Compound & Symmetry & System & Method & Ionization potential [eV] \\
\hline
Al5As3P2(100) surface & I-4m2 & 5.9 Å thick layer & HSE & 5.88 \\
HfO8Zr3(001) surface & Immm & 10.4 Å thick layer & LDA & 7.25 \\
In2O3 & - & (0001) film, about 10 Å thick & revTPSS & 6.39 \\
HgPSe3 & C2/c & two-dimensional crystal, number of layers: 1 & r2SCAN+rVV10 & 5.98 \\